{"compound": "Al3Sc", "space_group": "Pm-3m", "system": "L12 structure, in shear on (111) along [11-2], other stresses relaxed", "method": "RPBE", "true shear stress (at 1.4% shear strain) [GPa]": 0.98, "true shear stress (at 3.5% shear strain) [GPa]": 2.36, "true shear stress (at 7% shear strain) [GPa]": 4.21, "true shear stress (at 10.5% shear strain) [GPa]": 5.19, "true shear stress (at 12.2% shear strain) [GPa]": 5.27, "true shear stress (at 14% shear strain) [GPa]": 5.35}
{"compound": "BaTiO3", "space_group": "P4mm, No. 99", "system": "tetragonal perovskite structure, in shear on (010) along [001], other stresses relaxed", "method": "r²SCAN", "remark": "in r2SCAN the structure is unstable, or nearly so, even before it's strained", "true shear stress (at 12.2% shear strain) [GPa]": 9.50, "true shear stress (at 14% shear strain) [GPa]": 9.92, "true shear stress (at 14.8% shear strain) [GPa]": 9.97, "true shear stress (at 15.8% shear strain) [GPa]": 9.89, "true shear stress (at 17.5% shear strain) [GPa]": 9.22}
{"compound": "La2O3", "space_group": "P-3m1, No. 164", "system": "A-type structure, in shear on (10-11) along [-12-10], other stresses relaxed", "method": "RPBE", "remark": "the indices depend on the axes' setting, which may be turned 180° about c from the usual one", "true shear stress (at 21% shear strain) [GPa]": 2.56, "true shear stress (at 24.5% shear strain) [GPa]": 2.99, "true shear stress (at 28% shear strain) [GPa]": 3.37, "true shear stress (at 31.5% shear strain) [GPa]": 3.67, "true shear stress (at 35% shear strain) [GPa]": 3.84, "true shear stress (at 37% shear strain) [GPa]": 3.87}
{"compound": "Mo", "space_group": "Im-3m, No. 229", "system": "under a constant hydrostatic tension of 2 GPa, in shear on (112) along [-1-11], other stresses relaxed, stress and strain counted from the hydrostatic state", "method": "r²SCAN", "true shear stress (at 1.4% shear strain) [GPa]": 1.85, "true shear stress (at 3.5% shear strain) [GPa]": 4.70, "true shear stress (at 7% shear strain) [GPa]": 9.11, "true shear stress (at 10.5% shear strain) [GPa]": 12.8, "true shear stress (at 14% shear strain) [GPa]": 15.3, "true shear stress (at 15.8% shear strain) [GPa]": 15.9}
{"compound": "WSi2", "space_group": "I4/mmm, No. 139", "system": "C11b structure, in shear on (010) along [100], other stresses relaxed", "method": "PBEsol", "true shear stress (at 1.4% shear strain) [GPa]": 3.00, "true shear stress (at 3.5% shear strain) [GPa]": 7.42, "true shear stress (at 7% shear strain) [GPa]": 14.5, "true shear stress (at 10.5% shear strain) [GPa]": 21.0, "true shear stress (at 14% shear strain) [GPa]": 26.6}
{"compound": "Si", "space_group": "Fd-3m, No. 227", "system": "periodically ordered alloy containing 1 B_Si per 32 Si lattice sites, neutral Si31B cell of symmetry I-43m, in shear on (111) along [11-2], other stresses relaxed", "method": "PBEsol", "true shear stress (at 1.4% shear strain) [GPa]": 0.65, "true shear stress (at 3.5% shear strain) [GPa]": 1.62, "true shear stress (at 7% shear strain) [GPa]": 3.14, "true shear stress (at 10.5% shear strain) [GPa]": 4.52, "true shear stress (at 14% shear strain) [GPa]": 5.53, "true shear stress (at 17.5% shear strain) [GPa]": 6.19}
{"compound": "Rh", "space_group": "Fm-3m, No. 225", "system": "in shear on (111) along [11-2], other stresses relaxed", "method": "r²SCAN", "true shear stress (at 17.5% shear strain) [GPa]": 12.0}
{"compound": "BN", "space_group": "F-43m, No. 216", "system": "in shear on (111) along [11-2], other stresses relaxed", "method": "RPBE", "true shear stress (at 21% shear strain) [GPa]": 51.2, "true shear stress (at 24.5% shear strain) [GPa]": 56.0, "true shear stress (at 28% shear strain) [GPa]": 59.9, "true shear stress (at 31.5% shear strain) [GPa]": 62.9, "true shear stress (at 33.2% shear strain) [GPa]": 64.0, "true shear stress (at 34.1% shear strain) [GPa]": 64.5}
{"compound": "Cu", "space_group": "Fm-3m, No. 225", "system": "under a constant hydrostatic pressure of 8 GPa, in shear on (111) along [11-2], other stresses relaxed, stress and strain counted from the hydrostatic state", "method": "PBEsol", "true shear stress (at 1.4% shear strain) [GPa]": 0.60, "true shear stress (at 3.5% shear strain) [GPa]": 1.35, "true shear stress (at 7% shear strain) [GPa]": 2.26, "true shear stress (at 10.5% shear strain) [GPa]": 2.72, "true shear stress (at 12.2% shear strain) [GPa]": 2.80, "true shear stress (at 14% shear strain) [GPa]": 2.79}
{"compound": "AlN", "space_group": "P63mc, No. 186", "system": "periodically ordered alloy containing 1 Sc_Al per 8 Al lattice sites, wurtzite structure, neutral Al7ScN8 cell of symmetry P3m1, in shear on (10-10) along [-12-10], other stresses relaxed", "method": "PBEsol", "true shear stress (at 19.6% shear strain) [GPa]": 11.7, "true shear stress (at 21% shear strain) [GPa]": 11.7, "true shear stress (at 22.8% shear strain) [GPa]": 11.4, "true shear stress (at 24.5% shear strain) [GPa]": 10.9}
{"compound": "Pd", "space_group": "Fm-3m, No. 225", "system": "in shear on (111) along [11-2], other stresses relaxed", "method": "PBEsol", "true shear stress (at 1.4% shear strain) [GPa]": 0.49, "true shear stress (at 3.5% shear strain) [GPa]": 1.07, "true shear stress (at 7% shear strain) [GPa]": 1.65, "true shear stress (at 10.5% shear strain) [GPa]": 1.92, "true shear stress (at 14% shear strain) [GPa]": 2.15, "true shear stress (at 17.5% shear strain) [GPa]": 2.37}
{"compound": "Nb", "space_group": "Im-3m, No. 229", "system": "in shear on (123) along [11-1], other stresses relaxed", "method": "r²SCAN", "true shear stress (at 1.4% shear strain) [GPa]": 0.38}
{"compound": "RuAl", "space_group": "Pm-3m, No. 221", "system": "in shear on (110) along [1-11], other stresses relaxed", "method": "r²SCAN", "remark": "past the first instability in r2SCAN", "true shear stress (at 21% shear strain) [GPa]": 18.1, "true shear stress (at 24.5% shear strain) [GPa]": 19.1, "true shear stress (at 28% shear strain) [GPa]": 18.7}
{"compound": "TaN", "space_group": "P-6m2, No. 187", "system": "WC-type structure, in shear on (11-22) along [11-2-3], other stresses relaxed", "method": "RPBE", "true shear stress (at 21% shear strain) [GPa]": 44.0, "true shear stress (at 24.5% shear strain) [GPa]": 45.7, "true shear stress (at 26.2% shear strain) [GPa]": 45.3, "true shear stress (at 28% shear strain) [GPa]": 43.3}
{"compound": "Al2O3", "space_group": "R-3c, No. 167", "system": "corundum-type structure, in shear on (11-20) along [1-100], other stresses relaxed", "method": "PBEsol", "remark": "past the first instability in r2SCAN", "true shear stress (at 17.5% shear strain) [GPa]": 19.4, "true shear stress (at 19.2% shear strain) [GPa]": 19.3, "true shear stress (at 21% shear strain) [GPa]": 18.6}
{"compound": "Ni", "space_group": "Fm-3m, No. 225", "system": "in shear on (111) along [11-2], other stresses relaxed", "method": "RPBE", "true shear stress (at 15.8% shear strain) [GPa]": 4.88, "true shear stress (at 17.5% shear strain) [GPa]": 4.71}
{"compound": "NiAl", "space_group": "Pm-3m, No. 221", "system": "under a constant hydrostatic pressure of 8 GPa, in shear on (110) along [001], other stresses relaxed, stress and strain counted from the hydrostatic state", "method": "r²SCAN", "true shear stress (at 1.4% shear strain) [GPa]": 2.11, "true shear stress (at 3.5% shear strain) [GPa]": 5.27, "true shear stress (at 7% shear strain) [GPa]": 10.2, "true shear stress (at 10.5% shear strain) [GPa]": 14.5, "true shear stress (at 14% shear strain) [GPa]": 17.9, "true shear stress (at 17.5% shear strain) [GPa]": 20.1}
{"compound": "Ta", "space_group": "Im-3m", "system": "under a constant hydrostatic pressure of 8 GPa, in shear on (112) along [-1-11], other stresses relaxed, stress and strain counted from the hydrostatic state", "method": "r²SCAN", "remark": "past the first instability in r2SCAN", "true shear stress (at 17.5% shear strain) [GPa]": 7.00, "true shear stress (at 19.5% shear strain) [GPa]": 7.06, "true shear stress (at 21% shear strain) [GPa]": 7.04, "true shear stress (at 22.8% shear strain) [GPa]": 6.86, "true shear stress (at 24.5% shear strain) [GPa]": 6.33}
{"compound": "Pt", "space_group": "Fm-3m, No. 225", "system": "in shear on (001) along [110], other stresses relaxed", "method": "RPBE", "remark": "sensitive to the electronic smearing", "true shear stress (at 1.4% shear strain) [GPa]": 0.72, "true shear stress (at 3.5% shear strain) [GPa]": 1.75}
{"compound": "HfO2", "space_group": "P21/c, No. 14", "system": "baddeleyite structure, axes a < b < c, β = 100°, in shear on (110) along [00-1], other stresses relaxed", "method": "PBEsol", "true shear stress (at 1.4% shear strain) [GPa]": 1.23, "true shear stress (at 3.5% shear strain) [GPa]": 3.04, "true shear stress (at 7% shear strain) [GPa]": 5.89, "true shear stress (at 8.8% shear strain) [GPa]": 7.15, "true shear stress (at 10.5% shear strain) [GPa]": 8.12, "true shear stress (at 11.5% shear strain) [GPa]": 8.38}
{"compound": "GaN", "space_group": "P63mc", "system": "wurtzite structure, in shear on (11-22) along [11-2-3], other stresses relaxed", "method": "r²SCAN", "true shear stress (at 1.4% shear strain) [GPa]": 1.77, "true shear stress (at 3.5% shear strain) [GPa]": 4.45, "true shear stress (at 7% shear strain) [GPa]": 9.00, "true shear stress (at 10.5% shear strain) [GPa]": 13.2, "true shear stress (at 14% shear strain) [GPa]": 16.8, "true shear stress (at 17.5% shear strain) [GPa]": 19.8}
{"compound": "ZrB2", "space_group": "P6/mmm, No. 191", "system": "AlB2-type structure, in shear on (11-20) along [0001], other stresses relaxed", "method": "r²SCAN", "true shear stress (at 21% shear strain) [GPa]": 43.9}
{"compound": "MoSi2", "space_group": "I4/mmm, No. 139", "system": "C11b structure, under a constant hydrostatic tension of 2 GPa, in shear on (110) along [1-11], other stresses relaxed, stress and strain counted from the hydrostatic state", "method": "r²SCAN", "true shear stress (at 1.4% shear strain) [GPa]": 2.67, "true shear stress (at 3.5% shear strain) [GPa]": 6.62, "true shear stress (at 7% shear strain) [GPa]": 12.9, "true shear stress (at 10.5% shear strain) [GPa]": 18.6, "true shear stress (at 14% shear strain) [GPa]": 23.3, "true shear stress (at 17.5% shear strain) [GPa]": 27.0}
{"compound": "SiC", "space_group": "P63mc", "system": "4H polytype, in shear on (0001) along [2-1-10], other stresses relaxed", "method": "RPBE", "true shear stress (at 1.4% shear strain) [GPa]": 2.18, "true shear stress (at 3.5% shear strain) [GPa]": 5.43, "true shear stress (at 7% shear strain) [GPa]": 10.7, "true shear stress (at 10.5% shear strain) [GPa]": 15.5, "true shear stress (at 14% shear strain) [GPa]": 19.9, "true shear stress (at 17.5% shear strain) [GPa]": 23.7}
{"compound": "TiN", "space_group": "Fm-3m, No. 225", "system": "in shear on (001) along [110], other stresses relaxed", "method": "r²SCAN", "true shear stress (at 21% shear strain) [GPa]": 33.3, "true shear stress (at 24.5% shear strain) [GPa]": 35.8, "true shear stress (at 28% shear strain) [GPa]": 36.4, "true shear stress (at 31.5% shear strain) [GPa]": 35.2}
{"compound": "SiO2", "space_group": "P3121", "system": "α-quartz structure, in shear on (0001) along [-12-10], other stresses relaxed", "method": "RPBE", "remark": "the indices depend on the axes' setting, which may be turned 180° about c from the usual one", "true shear stress (at 1.4% shear strain) [GPa]": 0.65, "true shear stress (at 3.5% shear strain) [GPa]": 1.60, "true shear stress (at 5.2% shear strain) [GPa]": 2.31, "true shear stress (at 7% shear strain) [GPa]": 3.14, "true shear stress (at 7.9% shear strain) [GPa]": 3.66, "true shear stress (at 8.8% shear strain) [GPa]": 4.20}
{"compound": "LiNbO3", "space_group": "R3c, No. 161", "system": "LiNbO3-type structure, in shear on (0001) along [2-1-10], other stresses relaxed", "method": "r²SCAN", "true shear stress (at 1.4% shear strain) [GPa]": 0.83, "true shear stress (at 3.5% shear strain) [GPa]": 2.10, "true shear stress (at 7% shear strain) [GPa]": 4.30, "true shear stress (at 10.5% shear strain) [GPa]": 6.13, "true shear stress (at 12.2% shear strain) [GPa]": 6.80, "true shear stress (at 14% shear strain) [GPa]": 7.12}
{"compound": "GaAs", "space_group": "F-43m, No. 216", "system": "periodically ordered alloy containing 1 Sb_As per 4 As lattice sites, neutral Ga4As3Sb cell of symmetry P-43m, in shear on (111) along [11-2], other stresses relaxed", "method": "r²SCAN", "true shear stress (at 1.4% shear strain) [GPa]": 0.50, "true shear stress (at 3.5% shear strain) [GPa]": 1.19, "true shear stress (at 7% shear strain) [GPa]": 2.25, "true shear stress (at 10.5% shear strain) [GPa]": 3.15, "true shear stress (at 14% shear strain) [GPa]": 3.89, "true shear stress (at 17.5% shear strain) [GPa]": 4.46}
{"compound": "TiSi2", "space_group": "Fddd, No. 70", "system": "C54 structure, axes b < a < c, in shear on (011) along [01-1], other stresses relaxed", "method": "RPBE", "remark": "past the first instability in r2SCAN", "true shear stress (at 21% shear strain) [GPa]": 19.2, "true shear stress (at 24.5% shear strain) [GPa]": 20.0, "true shear stress (at 28% shear strain) [GPa]": 19.9, "true shear stress (at 31.5% shear strain) [GPa]": 19.5}
{"compound": "InP", "space_group": "F-43m", "system": "ordered alloy with C on 1 of 8 In sites, neutral In7CP8 cell of symmetry F-43m, in shear on (111) along [11-2], other stresses relaxed", "method": "RPBE", "true shear stress (at 1.4% shear strain) [GPa]": 0.29, "true shear stress (at 3.5% shear strain) [GPa]": 0.69, "true shear stress (at 7% shear strain) [GPa]": 1.30, "true shear stress (at 10.5% shear strain) [GPa]": 1.80, "true shear stress (at 14% shear strain) [GPa]": 2.19, "true shear stress (at 17.5% shear strain) [GPa]": 2.45}
{"compound": "CoSi2", "space_group": "Fm-3m, No. 225", "system": "fluorite-type structure, under a constant hydrostatic pressure of 8 GPa, in shear on (001) along [110], other stresses relaxed, stress and strain counted from the hydrostatic state", "method": "RPBE", "remark": "past the first instability in r2SCAN", "true shear stress (at 14% shear strain) [GPa]": 9.47}
{"compound": "Ge", "space_group": "Fd-3m, No. 227", "system": "under a constant hydrostatic pressure of 4 GPa, in shear on (111) along [11-2], other stresses relaxed, stress and strain counted from the hydrostatic state", "method": "RPBE", "true shear stress (at 1.4% shear strain) [GPa]": 0.56, "true shear stress (at 3.5% shear strain) [GPa]": 1.34, "true shear stress (at 7% shear strain) [GPa]": 2.51, "true shear stress (at 10.5% shear strain) [GPa]": 3.47, "true shear stress (at 14% shear strain) [GPa]": 4.14, "true shear stress (at 17.5% shear strain) [GPa]": 4.52}